Simulation summary

Calculations on gaseous CH3CH2NHCH3 (10 Pa in a N₂ background of 100 Pa) with unimolecular rate theory on r2SCAN-D4//PBE0-D3(BJ) (remark: the same calculation in ωB97M-V missed its lab check on main-group rates) yield a log10 of an upper bound on the total one-step unimolecular decomposition rate in s⁻¹ (100 °C) of -23.6, a log10 of an upper bound on the total one-step unimolecular decomposition rate in s⁻¹ (200 °C) of -14.6, a log10 of an upper bound on the total one-step unimolecular decomposition rate in s⁻¹ (300 °C) of -8.7, a log10 of an upper bound on the total one-step unimolecular decomposition rate in s⁻¹ (400 °C) of -4.6 and a temperature at which an upper bound on the total one-step unimolecular decomposition rate reaches 0.01 s⁻¹ of 485 °C. With unimolecular rate theory on r2SCAN-D4//PBE0-D3(BJ), we obtain for gaseous CH2CCCCH2 (10 Pa in a N₂ background of 100 Pa) (remark: the same calculation in ωB97M-V missed its lab check on main-group rates; faster routes may be missing) a log10 of an upper bound on the total one-step unimolecular decomposition rate in s⁻¹ (100 °C) of -29.3, a log10 of an upper bound on the total one-step unimolecular decomposition rate in s⁻¹ (200 °C) of -19.5, a log10 of an upper bound on the total one-step unimolecular decomposition rate in s⁻¹ (300 °C) of -13.0, a log10 of an upper bound on the total one-step unimolecular decomposition rate in s⁻¹ (400 °C) of -8.5 and a temperature at which an upper bound on the total one-step unimolecular decomposition rate reaches 0.01 s⁻¹ of 630 °C. Calculations on gaseous ZrF3 (10 Pa in a N₂ background of 100 Pa) with unimolecular rate theory on CCSD(T)//PBE0-D3(BJ) (remark: the same calculation in ωB97M-V missed its lab check on main-group rates; a ground state's spin is unsure) yield a log10 of an upper bound on the total one-step unimolecular decomposition rate in s⁻¹ (100 °C) of -79.0, a log10 of an upper bound on the total one-step unimolecular decomposition rate in s⁻¹ (200 °C) of -59.4, a log10 of an upper bound on the total one-step unimolecular decomposition rate in s⁻¹ (300 °C) of -46.7 and a log10 of an upper bound on the total one-step unimolecular decomposition rate in s⁻¹ (400 °C) of -37.9. Calculations on gaseous CoH(PF3)4 (10 Pa in 100 Pa of N2) with unimolecular rate theory on CCSD(T)//PBE0-D3(BJ) (remark: the same calculation in ωB97M-V missed its lab check on main-group rates) yield a log10 of an upper bound on the total one-step unimolecular decomposition rate in s⁻¹ (100 °C) of -8.2, a log10 of an upper bound on the total one-step unimolecular decomposition rate in s⁻¹ (200 °C) of -2.1, a log10 of an upper bound on the total one-step unimolecular decomposition rate in s⁻¹ (300 °C) of 1.9, a log10 of an upper bound on the total one-step unimolecular decomposition rate in s⁻¹ (400 °C) of 4.6 and a temperature at which an upper bound on the total one-step unimolecular decomposition rate reaches 0.01 s⁻¹ of 205 °C. Calculations on gaseous SiF4 (10 Pa in a N₂ background of 100 Pa) with unimolecular rate theory on ωB97M-V//PBE0-D3(BJ) (remark: this method missed its lab check on main-group rates) yield a log10 of an upper bound on the total one-step unimolecular decomposition rate in s⁻¹ (100 °C) of -77.4, a log10 of an upper bound on the total one-step unimolecular decomposition rate in s⁻¹ (200 °C) of -57.5, a log10 of an upper bound on the total one-step unimolecular decomposition rate in s⁻¹ (300 °C) of -44.6 and a log10 of an upper bound on the total one-step unimolecular decomposition rate in s⁻¹ (400 °C) of -35.7. With unimolecular rate theory on ωB97M-V//PBE0-D3(BJ), we obtain for gaseous Rh(acac)(cod) (10 Pa in 100 Pa of N2, acac: acetylacetonate, cod: 1,5-cyclooctadiene) (remark: this method missed its lab check on main-group rates; faster routes may be missing) a log10 of an upper bound on the total one-step unimolecular decomposition rate in s⁻¹ (100 °C) of -21.2, a log10 of an upper bound on the total one-step unimolecular decomposition rate in s⁻¹ (200 °C) of -12.1, a log10 of an upper bound on the total one-step unimolecular decomposition rate in s⁻¹ (300 °C) of -6.2, a log10 of an upper bound on the total one-step unimolecular decomposition rate in s⁻¹ (400 °C) of -2.0 and a temperature at which an upper bound on the total one-step unimolecular decomposition rate reaches 0.01 s⁻¹ of 405 °C. Calculations on gaseous AlBrI2 (10 Pa in 100 Pa of N2) with unimolecular rate theory on r2SCAN-D4//PBE0-D3(BJ) (remark: the same calculation in ωB97M-V missed its lab check on main-group rates) yield a log10 of an upper bound on the total one-step unimolecular decomposition rate in s⁻¹ (100 °C) of -29.7, a log10 of an upper bound on the total one-step unimolecular decomposition rate in s⁻¹ (200 °C) of -20.8, a log10 of an upper bound on the total one-step unimolecular decomposition rate in s⁻¹ (300 °C) of -15.1 and a log10 of an upper bound on the total one-step unimolecular decomposition rate in s⁻¹ (400 °C) of -11.2. Calculations on gaseous SiI3CH3 (10 Pa in a N₂ background of 100 Pa) with unimolecular rate theory on ωB97M-V//PBE0-D3(BJ) (remark: this method missed its lab check on main-group rates) yield a log10 of an upper bound on the total one-step unimolecular decomposition rate in s⁻¹ (100 °C) of -22.9, a log10 of an upper bound on the total one-step unimolecular decomposition rate in s⁻¹ (200 °C) of -14.4, a log10 of an upper bound on the total one-step unimolecular decomposition rate in s⁻¹ (300 °C) of -8.8, a log10 of an upper bound on the total one-step unimolecular decomposition rate in s⁻¹ (400 °C) of -5.0 and a temperature at which an upper bound on the total one-step unimolecular decomposition rate reaches 0.01 s⁻¹ of 515 °C. Calculations on gaseous AlBr2Cl (10 Pa in 100 Pa of N2) with unimolecular rate theory on CCSD(T)//PBE0-D3(BJ) (remark: the same calculation in ωB97M-V missed its lab check on main-group rates) yield a log10 of an upper bound on the total one-step unimolecular decomposition rate in s⁻¹ (100 °C) of -43.1, a log10 of an upper bound on the total one-step unimolecular decomposition rate in s⁻¹ (200 °C) of -31.3, a log10 of an upper bound on the total one-step unimolecular decomposition rate in s⁻¹ (300 °C) of -23.7 and a log10 of an upper bound on the total one-step unimolecular decomposition rate in s⁻¹ (400 °C) of -18.4. With unimolecular rate theory on CCSD(T)//PBE0-D3(BJ), we obtain for gaseous SiF3CH3 (10 Pa in a N₂ background of 100 Pa) (remark: the same calculation in ωB97M-V missed its lab check on main-group rates) a log10 of an upper bound on the total one-step unimolecular decomposition rate in s⁻¹ (100 °C) of -41.1, a log10 of an upper bound on the total one-step unimolecular decomposition rate in s⁻¹ (200 °C) of -28.5, a log10 of an upper bound on the total one-step unimolecular decomposition rate in s⁻¹ (300 °C) of -20.3 and a log10 of an upper bound on the total one-step unimolecular decomposition rate in s⁻¹ (400 °C) of -14.6. Calculations on gaseous RhCp(CO)2 (10 Pa in a N₂ background of 100 Pa) with unimolecular rate theory on PBE0-D3(BJ) (remark: the same calculation in ωB97M-V missed its lab check on main-group rates; a ground state's spin is unsure) yield a log10 of an upper bound on the total one-step unimolecular decomposition rate in s⁻¹ (100 °C) of -15.4, a log10 of an upper bound on the total one-step unimolecular decomposition rate in s⁻¹ (200 °C) of -8.3, a log10 of an upper bound on the total one-step unimolecular decomposition rate in s⁻¹ (300 °C) of -3.7, a log10 of an upper bound on the total one-step unimolecular decomposition rate in s⁻¹ (400 °C) of -0.5 and a temperature at which an upper bound on the total one-step unimolecular decomposition rate reaches 0.01 s⁻¹ of 350 °C. With unimolecular rate theory on CCSD(T)//PBE0-D3(BJ), we obtain for gaseous WO2 (10 Pa in a N₂ background of 100 Pa) (remark: the same calculation in ωB97M-V missed its lab check on main-group rates; spin-orbit coupling is treated only roughly; a ground state's spin is unsure) a log10 of an upper bound on the total one-step unimolecular decomposition rate in s⁻¹ (100 °C) of -81.8, a log10 of an upper bound on the total one-step unimolecular decomposition rate in s⁻¹ (200 °C) of -62.5, a log10 of an upper bound on the total one-step unimolecular decomposition rate in s⁻¹ (300 °C) of -49.9 and a log10 of an upper bound on the total one-step unimolecular decomposition rate in s⁻¹ (400 °C) of -41.1. With unimolecular rate theory on ωB97M-V//PBE0-D3(BJ), we obtain for gaseous Ru(tmm)(CO)3 (10 Pa in 100 Pa of N2, tmm: trimethylenemethane) (remark: this method missed its lab check on main-group rates) a log10 of an upper bound on the total one-step unimolecular decomposition rate in s⁻¹ (100 °C) of -6.2, a log10 of an upper bound on the total one-step unimolecular decomposition rate in s⁻¹ (200 °C) of -0.9, a log10 of an upper bound on the total one-step unimolecular decomposition rate in s⁻¹ (300 °C) of 2.4, a log10 of an upper bound on the total one-step unimolecular decomposition rate in s⁻¹ (400 °C) of 4.6 and a temperature at which an upper bound on the total one-step unimolecular decomposition rate reaches 0.01 s⁻¹ of 175 °C. With unimolecular rate theory on r2SCAN-D4//PBE0-D3(BJ), we obtain for gaseous CH3CH2I (10 Pa in 100 Pa of N2) (remark: the same calculation in ωB97M-V missed its lab check on main-group rates) a log10 of an upper bound on the total one-step unimolecular decomposition rate in s⁻¹ (100 °C) of -13.9, a log10 of an upper bound on the total one-step unimolecular decomposition rate in s⁻¹ (200 °C) of -8.0, a log10 of an upper bound on the total one-step unimolecular decomposition rate in s⁻¹ (300 °C) of -4.2, a log10 of an upper bound on the total one-step unimolecular decomposition rate in s⁻¹ (400 °C) of -1.5 and a temperature at which an upper bound on the total one-step unimolecular decomposition rate reaches 0.01 s⁻¹ of 380 °C. Calculations on gaseous CH2CHNCH2 (10 Pa in a N₂ background of 100 Pa) with unimolecular rate theory on ωB97M-V//PBE0-D3(BJ) (remark: this method missed its lab check on main-group rates; faster routes may be missing) yield a log10 of an upper bound on the total one-step unimolecular decomposition rate in s⁻¹ (100 °C) of -32.0, a log10 of an upper bound on the total one-step unimolecular decomposition rate in s⁻¹ (200 °C) of -21.4, a log10 of an upper bound on the total one-step unimolecular decomposition rate in s⁻¹ (300 °C) of -14.6, a log10 of an upper bound on the total one-step unimolecular decomposition rate in s⁻¹ (400 °C) of -9.9 and a temperature at which an upper bound on the total one-step unimolecular decomposition rate reaches 0.01 s⁻¹ of 710 °C. Calculations on gaseous Cu(P(CH3)3)Cp (10 Pa in a N₂ background of 100 Pa) with unimolecular rate theory on PBE0-D3(BJ) (remark: the same calculation in ωB97M-V missed its lab check on main-group rates) yield a log10 of an upper bound on the total one-step unimolecular decomposition rate in s⁻¹ (100 °C) of -12.4, a log10 of an upper bound on the total one-step unimolecular decomposition rate in s⁻¹ (200 °C) of -5.8, a log10 of an upper bound on the total one-step unimolecular decomposition rate in s⁻¹ (300 °C) of -1.5, a log10 of an upper bound on the total one-step unimolecular decomposition rate in s⁻¹ (400 °C) of 1.5 and a temperature at which an upper bound on the total one-step unimolecular decomposition rate reaches 0.01 s⁻¹ of 285 °C. Calculations on gaseous CH3N(CH3)CH2CHNCH3 (10 Pa in 100 Pa of N2) with unimolecular rate theory on r2SCAN-D4//PBE0-D3(BJ) (remark: the same calculation in ωB97M-V missed its lab check on main-group rates; faster routes may be missing) yield a log10 of an upper bound on the total one-step unimolecular decomposition rate in s⁻¹ (100 °C) of -12.6, a log10 of an upper bound on the total one-step unimolecular decomposition rate in s⁻¹ (200 °C) of -5.7, a log10 of an upper bound on the total one-step unimolecular decomposition rate in s⁻¹ (300 °C) of -1.2, a log10 of an upper bound on the total one-step unimolecular decomposition rate in s⁻¹ (400 °C) of 1.8 and a temperature at which an upper bound on the total one-step unimolecular decomposition rate reaches 0.01 s⁻¹ of 280 °C. With unimolecular rate theory on ωB97M-V//PBE0-D3(BJ), we obtain for gaseous SiCl2 (10 Pa in 100 Pa of N2) (remark: this method missed its lab check on main-group rates) a log10 of an upper bound on the total one-step unimolecular decomposition rate in s⁻¹ (100 °C) of -51.5, a log10 of an upper bound on the total one-step unimolecular decomposition rate in s⁻¹ (200 °C) of -38.6, a log10 of an upper bound on the total one-step unimolecular decomposition rate in s⁻¹ (300 °C) of -30.2 and a log10 of an upper bound on the total one-step unimolecular decomposition rate in s⁻¹ (400 °C) of -24.3. With unimolecular rate theory on ωB97M-V//PBE0-D3(BJ), we obtain for gaseous PtF2 (10 Pa in a N₂ background of 100 Pa) (remark: this method missed its lab check on main-group rates; spin-orbit coupling is treated only roughly) a log10 of an upper bound on the total one-step unimolecular decomposition rate in s⁻¹ (100 °C) of -46.1, a log10 of an upper bound on the total one-step unimolecular decomposition rate in s⁻¹ (200 °C) of -34.1, a log10 of an upper bound on the total one-step unimolecular decomposition rate in s⁻¹ (300 °C) of -26.3 and a log10 of an upper bound on the total one-step unimolecular decomposition rate in s⁻¹ (400 °C) of -20.9. With unimolecular rate theory on ωB97M(2)//PBE0-D3(BJ), we obtain for gaseous Nb((CH3)3CN)(N(CH3)2)3 (10 Pa in a N₂ background of 100 Pa) (remark: the same calculation in ωB97M-V missed its lab check on main-group rates) a log10 of an upper bound on the total one-step unimolecular decomposition rate in s⁻¹ (100 °C) of -12.0, a log10 of an upper bound on the total one-step unimolecular decomposition rate in s⁻¹ (200 °C) of -6.5, a log10 of an upper bound on the total one-step unimolecular decomposition rate in s⁻¹ (300 °C) of -2.3, a log10 of an upper bound on the total one-step unimolecular decomposition rate in s⁻¹ (400 °C) of 0.8 and a temperature at which an upper bound on the total one-step unimolecular decomposition rate reaches 0.01 s⁻¹ of 310 °C. Calculations on gaseous Ru(PhEt)(chd) (10 Pa in 100 Pa of N2, PhEt: ethylbenzene, chd: 1,3-cyclohexadiene) with unimolecular rate theory on PBE0-D3(BJ) (remark: the same calculation in ωB97M-V missed its lab check on main-group rates; faster routes may be missing) yield a log10 of an upper bound on the total one-step unimolecular decomposition rate in s⁻¹ (100 °C) of -22.3, a log10 of an upper bound on the total one-step unimolecular decomposition rate in s⁻¹ (200 °C) of -13.3, a log10 of an upper bound on the total one-step unimolecular decomposition rate in s⁻¹ (300 °C) of -7.5, a log10 of an upper bound on the total one-step unimolecular decomposition rate in s⁻¹ (400 °C) of -3.4 and a temperature at which an upper bound on the total one-step unimolecular decomposition rate reaches 0.01 s⁻¹ of 445 °C. Calculations on gaseous RhF3 (10 Pa in a N₂ background of 100 Pa) with unimolecular rate theory on r2SCAN-D4//PBE0-D3(BJ) (remark: the same calculation in ωB97M-V missed its lab check on main-group rates; the program warned about an electronic state) yield a log10 of an upper bound on the total one-step unimolecular decomposition rate in s⁻¹ (100 °C) of -28.3, a log10 of an upper bound on the total one-step unimolecular decomposition rate in s⁻¹ (200 °C) of -19.8, a log10 of an upper bound on the total one-step unimolecular decomposition rate in s⁻¹ (300 °C) of -14.3 and a log10 of an upper bound on the total one-step unimolecular decomposition rate in s⁻¹ (400 °C) of -10.5. Calculations on gaseous O3 (10 Pa in 100 Pa of N2) with unimolecular rate theory on CCSD(T)//PBE0-D3(BJ) (remark: the same calculation in ωB97M-V missed its lab check on main-group rates; the program warned about an electronic state) yield a log10 of an upper bound on the total one-step unimolecular decomposition rate in s⁻¹ (100 °C) of -4.9, a log10 of an upper bound on the total one-step unimolecular decomposition rate in s⁻¹ (200 °C) of -2.1, a log10 of an upper bound on the total one-step unimolecular decomposition rate in s⁻¹ (300 °C) of -0.3, a log10 of an upper bound on the total one-step unimolecular decomposition rate in s⁻¹ (400 °C) of 0.9 and a temperature at which an upper bound on the total one-step unimolecular decomposition rate reaches 0.01 s⁻¹ of 205 °C. With unimolecular rate theory on PBE0-D3(BJ), we obtain for gaseous CoI2 (10 Pa in 100 Pa of N2) (remark: the same calculation in ωB97M-V missed its lab check on main-group rates; spin-orbit coupling is treated only roughly) a log10 of an upper bound on the total one-step unimolecular decomposition rate in s⁻¹ (100 °C) of -28.4, a log10 of an upper bound on the total one-step unimolecular decomposition rate in s⁻¹ (200 °C) of -20.2, a log10 of an upper bound on the total one-step unimolecular decomposition rate in s⁻¹ (300 °C) of -14.9 and a log10 of an upper bound on the total one-step unimolecular decomposition rate in s⁻¹ (400 °C) of -11.3.